Computed values

When tetragonal lead titanate (+0.8% uniaxial deformation along [110]) is calculated with DFT-PBE, the directional harmonic mean hole mass ⟨1/m_h*⟩⁻¹ is 0.486 mₑ.